Task: estimate the TASK result for a Si dangling bond (backed by three C) near the interface of nitrided SiO2 on the polar faces of 4H-SiC (0.7 Å into the 4H-SiC from interface 1, the Si face, (0001), of 4H-SiC against nitrided SiO2) (remark: one site in one model; the same calculation in HSE06 failed its lab check).
Answer: E(+1/0) − EV in terms of the 4H-SiC valence band edge 1.16 eV and E(0/-1) − EV in terms of the 4H-SiC valence band edge 2.61 eV